Simulation summary

CaAg4P2 (Cmmm), +1.6% biaxial strain in the (001) plane, other dimensions held by PET-MAD-S 1.6 (machine-learned potential) => lowest zone-center optical phonon frequency (negative if imaginary) 60.03 cm^-1
Sr3ZnO (Pm-3m) by SevenNet-0 (machine-learned potential) => E_form -1.23 eV/atom